## gaseous MoF2Cl4, name: tetrachlorodifluoromolybdenum
ωB97M-V//ωB97X-D3(BJ) results
remark: not checked against measurements
vertical electron affinity: 4.95 eV
adiabatic electron affinity E_ea: 5.23 eV

## gaseous VCl3(NHtBu), name: (tert-butylamido)trichlorovanadium
PBE0-D3(BJ)//ωB97X-D3(BJ) results
remark: not checked against measurements
vertical electron affinity: 2.43 eV
adiabatic electron affinity E_ea: 2.95 eV
first VDE of the corresponding monoanion: 3.36 eV